First-principles data

Compound, Case, Functional, Remark, "ε(+1/0) − E_VBM, a-InGaZnO4 [eV]", "ε(+1/-1) − E_VBM, a-InGaZnO4 [eV]", "ε(0/-1) − E_VBM, a-InGaZnO4 [eV]"
an O vacancy with added H near the interface of amorphous SiO2 on amorphous InGaZnO4 (model 2), 5.7 Å into the amorphous SiO2 from interface 2, TASK, one site in one model; one charge is only metastable; the same calculation in HSE06 missed its lab check, 3.46, 3.25, 3.04